Simulation summary

[DFT-PBEsol] AlGaY2N4 in C2/m, No. 12: elastic Debye temperature θD = 526.9 K
[rVV10] C7H10N2O2 in P-1, No. 2, at 6 GPa (remark: doubtful: the cell isn't fully relaxed; without LO-TO splitting): top zone-centre optical mode = 3193 cm-1
[WC] Sn3Sr4O10 in I4/mmm, No. 139 (remark: doubtful: it includes the strain energy of another functional's geometry): formation energy from the elements = -2.36 eV per atom
[r2SCAN-L] AsAl4B3N8 in P3m1, No. 156: calculated band gap Eg = 0.65 eV